First-principles data

At the r²SCAN-D4//PBE0-D3(BJ) level, the gas-phase reaction WH6 → WH5 + H (remark: not checked against measurements) shows a BDE at 298 K of 268.1 kJ/mol.
At the HSE06 (partly with r²SCAN force constants) + T-matrix and Boltzmann transport level, interstitial Cu in wurtzite OZn in P6$_3$mc, hexagonal (charge +1, defect conc. 1E20 cm-3, w/o free-carrier scattering) (remark: the same calculation in r2SCAN missed its lab check on dopants that give free carriers; the defect's scattering is probably a little low) shows an average phonon-defect scattering rate at 1.5 THz of 4.4 ns⁻¹, an average phonon-defect scattering rate at 2 THz of 69 ns⁻¹, an average phonon-defect scattering rate at 3 THz of 75 ns⁻¹ and an average phonon-defect scattering rate at 4 THz of 68 ns⁻¹.
According to HSE06-D3//r²SCAN+rVV10, the TMGa precursor adsorbed on a bare (110)-oriented GaAs substrate (adsorbed without dissociation, 0.74/nm²) (remark: the same calculation in r2SCAN+rVV10 missed its lab check; at best metastable, as a reacted form is lower in r2SCAN+rVV10) has an E$_{slab}$+ads − E$_{slab}$ − E$_{ads}$,free of -1.14 eV.
According to PBE0-D3(BJ) on r²SCAN+rVV10 geometries, one He atom in densified amorphous SiO2 (at one cell's lowest site, centred 2.64 Å from the nearest atom of the undisturbed glass, closest contact He to O 2.68 Å) (remark: not checked against measurements; the glass is a bond-switching model) has an insertion energy (from the gas phase, negative when bound) of 0.02 eV.
According to CCSD(T)//ωB97X-D3(BJ), gaseous Bi(OtBu) (name: (tert-butoxo)bismuth) (remark: not checked against measurements) has an IP_vert of 7.29 eV, an AIE of 7.29 eV, an electron affinity (vertical) of 1.03 eV, an electron affinity (adiabatic) of 1.26 eV and an anion vertical detachment energy of 1.24 eV.
According to r²SCAN ΔSCF on r²SCAN+rVV10 geometries, a surface Al atom (bonded to 3 N, and to C of the adsorbate; 0.2 Å above the adsorbate-free surface's top heavy atom) beside reacted SiMe3(NMe2) (split into C4H12NSi (on Al and N) and CH3 (on Al)) on bare (10$\bar{1}$0) face of AlN (adsorbed at a surface density of 1.08 × 10¹⁴ per cm²) (remark: its lab check passed, but had no case like this; other products may be lower) has an Al 2p3/2 binding energy shift relative to the substrate peak of 0.44 eV, an initial-state term of ΔE$_B$(Al 2p3/2) relative to the substrate line of 0.30 eV and a ΔBE_final(Al 2p3/2) vs. substrate peak of 0.14 eV.
At the ωB97M-V//r²SCAN+rVV10 level, the etch step (*Si)SiF3 + H2O(g) → *SiH + SiF3(OH)(g) (H2O breaking the last Si-Si back bond; once the site has reacted with 2 HF) on Si(111) covered by 1 ML H (one per top Si atom) (surface unit cell of 1.15 nm²) (remark: r2SCAN+rVV10 missed its lab check on barriers; a lower path may exist) shows an activation energy from the adsorbed state of 1.75 eV, a transition-state energy relative to the separated reactants of 1.53 eV and a transition-state energy relative to the adsorbed products of 3.28 eV.
According to ωB97M-V//ωB97X-D3(BJ), the gas-phase dissociation Ir(MeCp)(C2H4)⁺ → Ir(C2H4) + MeCp⁺ (remark: not checked against measurements; a ground state's spin is unsure) has a D(0 K) of 5.21 eV.
According to ωB97M-V//ωB97X-D3(BJ), the gas-phase electron-impact dissociative ionization e + CF$_3$CH=CHF → CF$_3$CHCH⁺ + F + 2e (parent molecule: (E)-1,3,3,3-tetrafluoropropene) has a thermochemical threshold E$_{th}$(0 K) of 14.52 eV.
At the transition-state theory on r²SCAN+rVV10 level, the reaction RuCp2 → C10H9Ru* + H* (by C-H scission, with the H going to the surface's N; RuCp2 = bis(cyclopentadienyl)ruthenium) at a full inhibitor layer of bis(dimethylamino)dimethylsilane (bound by SiMe2(NMe2)2 → SiC4H12N* + C2H6N*; 1.1 per nm²), less one molecule per cell, on bare TiN(100) (1.78 nm² cell, gas at 10 Pa) (remark: not checked against measurements; the product can fall back, so it assumes a further step that takes 1 s; with estimated vibrations) shows a log10 of the net turnover frequency in s⁻¹ at 150 °C, neglecting competing reactions of -8.9, a log10 of the net turnover frequency in s⁻¹ at 250 °C, neglecting competing reactions of -9.5 and a log10 of the net turnover frequency in s⁻¹ at 350 °C, neglecting competing reactions of -9.9.
At the rev-vdW-DF2 level, the reaction Ru(C6H6)(chd)* → Ru(cyclo[CH2CHCHCHCHCH])(C6H6)* + H* on Al-terminated RuAl(100) (chd: 1,3-cyclohexadiene) (remark: this method missed its lab check; the barrier may be too low, as DFT didn't follow the whole path) shows an activation energy from the adsorbed reactant of 0.76 eV and an energy of the activated complex relative to the reactant in the gas phase of 0.12 eV.
At the r²SCAN+rVV10 level, charge-compensated Ca-doped tetragonal HfO$_2$ (P42/nmc) with Ca on 6.25% of cation sites and vacancies on 3.12% of O sites (coherent with the (111) plane of the polar phase at -2% biaxial strain, in its own most stable orientation, one SQS supercell (Hf$_{30}$Ca$_2$O$_{62}$)) (remark: the tetragonal cell is distorted, and is tetragonal only on average) shows a ρ of 10.118 g cm⁻³ and an effective IR-active phonon frequency of 294 cm⁻¹.
According to rev-vdW-DF2, the surface reaction cyclo[CH$_2$CH$_2$CH$_2$CH$_2$CHCH](ads) → cyclo[CH$_2$CH$_2$CH$_2$CHCHCH](ads) + H(ads) on Cu(111) has a length of the breaking C-H bond in the transition state of 1.69 Å, a ν$_{imag}$ of the transition state (magnitude, slab frozen) of 920 cm⁻¹, a Bader charge on the adsorbate in the transition state (net) of -0.22 e and a ΔE$_{ZPE}$‡ for the forward reaction of -0.20 eV.
According to ωB97M-V/SMD//B3LYP-D4, the second intermediate in the aqueous cleavage of the Si-O bond of Si(OSiH3)F2-OSiH3 (a cluster model of SiO2) by HCl (3 further explicit waters, etchant at 1 mol/L, its parts already together, associative path; at this point: adduct) has a Wiberg bond index of the Si–O bond to the leaving group of 0.41, a charge of the central Si in Knizia's intrinsic atomic orbital scheme of 1.80 e, an IAO charge q(O) of the leaving atom of -0.84 e and a Wiberg bond index of the newly formed Si–Cl bond of 0.64.
At the r2SCAN level, an O atom (bonded to 3 In; 3.65 Å from the defect) at interstitial H (charge +1; as a hydroxyl; nearest metals Zn at 2.3 Å, Zn at 2.3 Å, Zn at 2.5 Å, In at 2.6 Å and Ga at 2.9 Å) in am-InGaZnO$_4$ (remark: such values missed their lab check; a learned potential made the glass) shows a nuclear quadrupole coupling constant C_Q of ¹⁷O of 4.99 MHz and a quadrupole asymmetry parameter η of 0.61.
According to r²SCAN+rVV10, the reaction O-H* + O-HfCl3* → (O)2HfCl2* + HCl (later ligand exchange; following O-H* + HfCl4 → O-HfCl3* + HCl; the grafted Hf is bonded to two O and one OH of the surface; one surface proton has also moved) on hydroxylated m-HfO$_2$(001) with 7.6 bridging OH groups per nm² (surface cell area 1.06 nm²) (remark: this method missed its lab check on barriers; may be largely strain; the saddle may be that of another motion) has an energy barrier of 1.49 eV, a reverse activation energy from an intermediate of 0.76 eV and a maximum uphill energy along the full pathway through desorption, from any state to any later one of 1.89 eV.